First-principles data

Ta-adsorbed hcp Ru(0001) surface with one Ta adatom per surface cell, 101 Å² surface supercell / r²SCAN (remark: not checked against measurements) / share of surface-reflected electrons that conserve k∥: 0.57 / probability of electron reflection into another band: 0.35
monoclinic HfO$_{2}$(001) sandwiched between Ti$_{3}$AlC(001) electrodes, added O atom (bonded to 6 Ti at 2.02 to 2.11 Å; 2.1 Å into the electrode from the electrode's outer plane) at O on C's site (2.1 Å into the electrode from the electrode's outer plane) in a stack / LAK ΔSCF on r2SCAN geometries (remark: atoms' shifts narrowly missed their lab check; one small model of the interface; the stack's own moments are left out) / O 1s binding energy relative to the Fermi level, calibrated to one measured line: 532.29 eV
amorphous mixed oxide of indium, gallium and zinc in the atomic proportions 1:2:1, In atom (neighbours O at 2.03, 2.08, 2.12, 2.12 and 2.25 Å; nearest metal Ga at 3.00 Å; 2.3 Å from the defect) at an O vacancy (charge +2; the missing O was bonded to 3 In; nearest metals In at 2.3 Å, In at 2.5 Å, In at 2.7 Å, Ga at 3.3 Å and Ga at 3.9 Å) / LAK ΔSCF on r2SCAN geometries (remark: not checked against measurements; a learned potential made the glass; without the cell's charged background, about 0.2 eV higher per unit of positive charge) / In 3d binding energy relative to the average for indium in the defect-free film: 0.02 eV
gas-phase dissociation Mo(acac)⁻ → Mo⁻ + acac, acac: acetylacetonato / ωB97M-V//ωB97X-D3(BJ) (remark: not checked against measurements; a ground state's spin is unsure; spin-contaminated) / fragmentation energy at 0 K: 3.22 eV
water-induced splitting of the Si–N linkage of Si(NH$_{2}$)F$_{2}$-NHSiH$_{3}$ (a molecular model of silicon nitride) in aqueous media, pure water, 3 explicit water molecules added, via the associative pathway / PBE0-D3(BJ)/SMD//B3LYP-D4 (remark: this method missed its lab check; the change with temperature is unreliable; probably overstates the barrier, as another protonated group would leave first; another path, with a much lower barrier, may be taken instead; ωB97M-V's Si-N barriers are far below those from measured etch rates) / log10(k$_{Eyring}$/s⁻¹) per bond at 80 °C in pure water: 4.6 / log10(k$_{Eyring}$/s⁻¹) per bond at 160 °C in pure water: 5.7
a-Al$_{2}$O$_{3}$ with a surface OH coverage of 7.2 per nm², reaction OH* + Hhfac → hfac* + H2O (Hhfac = hexafluoroacetylacetone (enol)), 1.11 nm² periodic slab, gas held at 10 Pa / transition-state theory on HSE06-D3(BJ)//r2SCAN+rVV10 (remark: r2SCAN+rVV10 missed its lab check on sticking probabilities; no saddle was found; one patch of a glass that a learned potential made; the slab has a lower form; with estimated vibrations) / log10 of the net rate per site in s⁻¹ at 150 °C, ignoring competing reactions: 2.1 / log10 of the net rate per site in s⁻¹ at 250 °C, ignoring competing reactions: 2.0 / log10 of the net rate per site in s⁻¹ at 350 °C, ignoring competing reactions: 1.9 / log10 of the net rate per site in s⁻¹ at 450 °C, ignoring competing reactions: 1.8
one Mg atom on free-standing pristine monolayer 1H-WSe2 / HSE06+rVV10 on r2SCAN+rVV10 geometries (remark: not checked against measurements) / penetration barrier through the sheet from the landing site: 3.74 eV
CuAl2 in I4/mcm, off-center S on Al's site / RPBE + defect scattering theory (remark: not checked against measurements) / Δρ$_{0}$,avg/c in the dilute limit: 10.3 μΩ cm per at.%
p(2×2) asymmetric-dimer reconstruction of clean Si(100), surface Si atom (bonded to 4 Si; 1.0 Å below the adsorbate-free surface's top heavy atom; one of 2 alike) beside intact adsorbed SOCl2, adsorbed at a surface density of 0.85 × 10¹⁴ per cm² / r2SCAN ΔSCF on r2SCAN+rVV10 geometries (remark: its lab check passed, but had no case like this; at best metastable, as a reacted form is lower; a bond of the surface opens) / Si 2p3/2 XPS binding energy referred to the vacuum level of the surface before adsorption and calibrated to a single measured peak: 104.48 eV / XPS chemical shift of Si 2p3/2 from the substrate component: 0.23 eV / Si 2p3/2 initial-state shift vs. the substrate line: 0.34 eV / Si 2p3/2 final-state shift vs. the substrate line: -0.11 eV
a free-standing (111) film of 5 cation layers cut from polar orthorhombic (Pca21) ZrO2, polar axis c, with 1 × (Cl⁻ added on the positive face and H⁺ added on the negative face) per 46 Å² cell / r2SCAN+rVV10 (remark: not checked against measurements) / mean cation q$_{Bader}$ (cation layer 1 from the +P face): 2.64 e / mean cation q$_{Bader}$ (cation layer 2 from the +P face): 2.68 e / mean cation q$_{Bader}$ (cation layer 3 from the +P face): 2.68 e / mean cation q$_{Bader}$ (cation layer 4 from the +P face): 2.68 e / mean cation q$_{Bader}$ (cation layer 5 from the +P face): 2.65 e
H-covered 4H-SiC(0001), reaction H* + H* → H2(g) (recombinative desorption) at two neighbouring top atoms (Si-H and Si-H), 0.98 nm² cell / HSE06-D3(BJ)//r2SCAN+rVV10 (remark: not checked against measurements; a structure isn't fully relaxed; its electronic state is in doubt) / ΔE(ads. products), pre-desorption reaction energy: 3.31 eV / energy cost of desorbing the gaseous product from the surface: 0.06 eV
cubic ordered In$_{0.75}$Al$_{0.25}$As in No. 215, O on the As site, atomically ordered alloy / DD-RSH-CAM (remark: a further charge may be stable; this method missed its lab check) / most positive stable charge state: 1 e / lowest stable charge state: -1 e
amorphous mixed oxide of indium, gallium and zinc in the atomic proportions 1:3:2, O atom (bonded to 2 In, 1 Ga and 1 Zn at 1.87 to 2.24 Å), defect-free, melt-quenched sample 2 / HSE06 on r2SCAN geometries (remark: such values missed their lab check; a learned potential made the glass) / ¹⁷O NMR quadrupolar coupling parameter C_Q: -2.64 MHz
α-quartz SiO2 in P3221, vanadium (V, which isn't a vacancy) on Si's site, charge 0, spin 1/2, about C2 symmetry, nucleus: V with 4 O at 1.76 to 1.77 Å, part of the defect and with the most spin / r2SCAN on HSE06 geometries (remark: not checked against measurements) / vanadium-51 quadrupolar coupling C$_{Q}$: 6.19 MHz
the gas-phase reaction Sr(NEtMe)2 → Sr(NHMe)(NEtMe) + C2H4 / PBE0-D3(BJ) (remark: not checked against measurements) / ΔH(298 K) of reaction: 103.1 kJ mol⁻¹ / ΔrS(298 K, 1 bar): 176 J/(mol K)
a free-standing (101) film of 8 cation layers cut from polar orthorhombic (Pca21) HfO2, polar axis c, with 1 × (O replaced by 2 F) on each face per 36 Å² cell / r2SCAN+rVV10 (remark: not checked against measurements; it may have no barrier to the lower form; only metastable) / mean cation q$_{Bader}$ (cation layer 1 from the +P face): 2.65 e / mean cation q$_{Bader}$ (cation layer 2 from the +P face): 2.65 e / mean cation q$_{Bader}$ (cation layer 3 from the +P face): 2.66 e / mean cation q$_{Bader}$ (cation layer 4 from the +P face): 2.66 e / mean cation q$_{Bader}$ (cation layer 5 from the +P face): 2.66 e / mean cation q$_{Bader}$ (cation layer 6 from the +P face): 2.67 e
dissociative electron capture by Fe(PF$_{3}$) in the gas phase to form Fe⁻ and PF$_{3}$ / PBE0-D3(BJ)//ωB97X-D3(BJ) (remark: not checked against measurements; a ground state's spin is unsure) / thermodynamic threshold (T = 0 K): 0.04 eV
reaction Rh(CO)$_{2}$(g) + e⁻ → Rh(CO)⁺(g) + CO(g) + 2e⁻ / r2SCAN-D4//ωB97X-D3(BJ) (remark: not checked against measurements) / thermodynamic threshold (T = 0 K): 9.87 eV
bare Cu(111), Ge atom (in Ge2H5; bonded to 2 H and Ge, and to 3 Cu of the surface) of reacted Ge2H6 (split into Ge2H5 (on Cu) and H (on Cu)), coverage 1.14 per nm² / r2SCAN ΔSCF on r2SCAN+rVV10 geometries (remark: its lab check passed, but had no case like this; a 3p hole stands in for the 3d one; other products may be lower) / Ge 3d5/2 binding energy (referenced to the Fermi level, calibrated to one measured line): 29.33 eV
the aqueous conversion of [AsO2(HO2)2(OH)]²⁻ (trigonal bipyramidal, singlet, ligand bound by 2 O, protonated at O ×2) to [AsO(HO2)2(OH)3]²⁻ (octahedral, singlet, ligand bound by 2 O, protonated at O ×2), balanced by liquid water; ligand, in any protonation state: peroxide / r2SCAN-D4/SMD//B3LYP-D4 with no outer waters (remark: not checked against measurements) / ΔG⦵ at 25 °C: 16.5 kJ mol⁻¹
Ni2Al3 in P-3m1, C migration by the interstitial mechanism, in the fastest direction, within the (001) plane, under 1 bar each of CH4 and H2, as if the solution stayed dilute and no compound formed / RPBE + harmonic transition-state theory on rescaled r2SCAN geometries and vibrations (remark: not checked against measurements) / log10 P (permeability in atoms/m/s, T = 100 °C): -29.0 / log10 P (permeability in atoms/m/s, T = 400 °C): -3.7 / log10 P (permeability in atoms/m/s, T = 800 °C): 8.3
conversion of adsorbed TiF$_{2}$ and adsorbed hydrogen into adsorbed TiF and adsorbed HF on Si/Ti-terminated Ti$_{5}$Si$_{3}$(0001) / harmonic transition-state theory on r2SCAN+rVV10//rev-vdW-DF2 (remark: the same calculation in rev-vdW-DF2 missed its lab check on barriers; run without spin, with rev-vdW-DF2's change with spin added; the program warned about an electronic state) / log10(k$_{f}$/s⁻¹) at 200 °C, per site at unit coverages: -21.8 / log10(k$_{f}$/s⁻¹) at 300 °C, per site at unit coverages: -15.5 / log10(k$_{f}$/s⁻¹) at 400 °C, per site at unit coverages: -11.1 / log₁₀(k_−1/s⁻¹), reverse step, per site with θ = 1 for each reacting adsorbate, T = 300 °C: 12.7
gas-phase reaction Ti(CH2Ph)(NMe2)3 → Ti(NMe2)3 + CH2Ph / PBE0-D3(BJ) / bond dissociation enthalpy (BDE) at 298 K: 230.2 kJ mol⁻¹ / ΔrS(298 K, 1 bar): 195 J/(mol K)
Al(CH3)3 adsorbed on Al/Ni-terminated NiAl(110) precovered with 3.7 (Cp) per nm², 1.64 nm² cell / rev-vdW-DF2 (remark: a rough estimate, and no saddle) / penetration energy of the molecule through the preadsorbed layer vs. gas phase: 0.31 eV
MoBr$_{4}$ on Mo(110) / rev-vdW-DF2 (remark: some starts fell apart, so it may be short-lived) / d$_{min}$(Mo_ads-Mo_surf): 2.48 Å / nearest-neighbour Br_ads–Mo_surf distance: 2.71 Å / longest Mo–Br bond in the adsorbed species: 2.96 Å
amorphous mixed oxide of indium, gallium and zinc in the atomic proportions 1:1:4, O atom (bonded to 4 Zn; 2.48 Å from the defect) at an O vacancy (charge +2; the missing O was bonded to 1 In and 3 Zn; nearest metals Zn at 1.9 Å, Zn at 2.1 Å, In at 2.2 Å, Zn at 2.5 Å and Zn at 3.6 Å) / LAK on r2SCAN geometries (remark: such values missed their lab check; a learned potential made the glass) / ¹⁷O NMR quadrupolar coupling parameter C_Q: 1.81 MHz
monoclinic ordered Sc$_{0.125}$Al$_{0.875}$N in No. 8, Sb on the Sc site, atomically ordered alloy / HSE06 (remark: the host's gap may be too narrow) / transition level ε(2+/0) measured from the VBM: 3.47 eV / transition level ε(2+/0) measured down from the CBM: 1.90 eV
cubic Y$_{2}$O$_{3}$ in No. 206, Mo interstitial defect / r²SCAN / minimum Mo–O interatomic distance in charge state +6: 1.92 Å / minimum Mo–O interatomic distance in charge state +5: 1.89 Å / minimum Mo–O interatomic distance in charge state +4: 2.02 Å / minimum Mo–O interatomic distance in charge state +3: 2.13 Å / minimum Mo–O interatomic distance in charge state +2: 2.18 Å / minimum Mo–O interatomic distance in charge state +1: 2.25 Å
adsorbate-free (111) surface of CoSi$_{2}$ with Si/Co/Si as its top three atomic layers, surface Co atom (bonded to 7 Si, and to Br of the adsorbate; 0.5 Å below the adsorbate-free surface's top heavy atom) beside reacted HBr (split into Br (on Co and Si) and H (on Co)), adsorbed at a surface density of 0.91 × 10¹⁴ per cm² / RPBE ΔSCF on r2SCAN+rVV10 geometries (remark: its lab check passed, but had no case like this; other products may be lower) / XPS chemical shift of Co 2p3/2 from the substrate component: -0.33 eV
LuNiAl in P-62m, r2SCAN structure / r2SCAN + Boltzmann transport with a constant mean free path (remark: this method missed its lab check; a component's sign depends on the scattering that is assumed; the bands' parts of the mean Hall coefficient nearly cancel, so unequal scattering could change even its sign; so anisotropic that a polycrystal's value can lie far from the mean) / ordinary R$_{H}$ (B ∥ a, B → 0, 295 K): 0.968 ×10⁻¹⁰ m³/C / normal Hall coefficient at 295 K in a weak magnetic field parallel to c (negative for n-type conduction): -0.181 ×10⁻¹⁰ m³/C / ordinary Hall effect (OHE) coefficient averaged over orientations at 295 K (weak field, negative for electrons): 0.585 ×10⁻¹⁰ m³/C
Al$_{3}$Sc(332) surface, L12 structure, unreconstructed, vicinal to (111), second lowest-energy edge termination in PBEsol at midway chemical potentials, whose least coordinated atom is Sc with 7 neighbours, with 0.33 more Sc atoms per period than the crystal and its terraces would have / RPBE on rescaled PBEsol geometries (remark: not checked against measurements) / E$_{vac}$ − E$_{F}$: 3.95 eV
unimolecular gas-phase decomposition of SnCl$_{2}$(NH$_{3}$) to SnCl$_{2}$ + NH$_{3}$ / r2SCAN-D4//ωB97X-D3(BJ) (remark: not checked against measurements) / BDE(0 K): 0.93 eV